DFT results

Formula, Space group, Method, Remark, Electron effective mass [m_e]
K2AuF, R-3m, HSE, -, 0.49
K₂AuCuSe₂, "C2/m, #12", GGA-PBEsol, -, 0.32
InGaAl2Sb4, P-4m2, DFT-LDA, doubtful: the gap is so narrow that the bands may be inverted, 0.02
Zn₂SnS₄, "I4̄, #82", r²SCAN, -, 0.24
BaFeSO, P21/m, r²SCAN, doubtful, 6.59
InAl2P2Sb, Cm, MN15-L, doubtful, 0.33
MgSiAsP, "I2₁2₁2₁, #24", SOGGA, -, 0.34
ZnGaAlS2O2, C2, HISS, -, 0.33
Rb₂InH₅, "I4mm, #107", HISS, -, 0.70
KLiZnTe2, I-4m2, TASK, -, 0.27
ordered Mg₀.₂₅Cd₀.₅Zn₀.₂₅S, "P3m1, #156", r²SCAN, -, 0.20
ZnGaAlSeS₂Te, "P1, #1", GGA-PBEsol, doubtful, 0.20
CuCdI₃, "C2/m, #12", r2SCAN+D3(BJ), doubtful, 0.49
Pb2Cd2S3Se, R-3m, TASK, -, 0.23
Ga₂SSeTe, "Cm, #8", r²SCAN, -, 0.22
ScPO4, Cmmm, r²SCAN, -, 0.55
InBPSb, "R3m, #160", rSCAN, -, 0.32
ScGaCO, "R3̄m, #166", GGA-PBEsol, -, 0.71
In3Al2P2As3, R3m, GGA-PBEsol, -, 0.06
CsGeSe3, P-1, GGA-PBEsol, doubtful, 0.52
LuNbO₄, "P4/nbm, #125", GGA-PBEsol, doubtful, 2.98
MgTiSe₃, "R3̄, #148", MS-PBEl, -, 1.10
KAlS₃, "Cmc2₁, #36", GGA-PBEsol, -, 0.41
AlAsSnSe, "P3m1, #156", optB88-vdW, -, 0.15
InAl4P5, Imm2, r²SCAN, doubtful, 0.34
AlSiTe, "R3̄m, #166", rev-vdW-DF2, doubtful, 0.40
YCuSTe, "R3̄m, #166", r²SCAN, doubtful, 0.59
NaGeP, "R3m, #160", r2SCAN+rVV10, -, 0.28
CsNa₂SbSe₄, "I4̄2m, #121", DFT-LDA, doubtful, 0.77
MnAlSn, "I4mm, #107", DFT-LDA, doubtful, 0.99
Ba₂SrS₃, "P3̄m1, #164", r²SCAN, -, 0.44
B₂CSe, "I4̄2d, #122", DFT-LDA, -, 0.32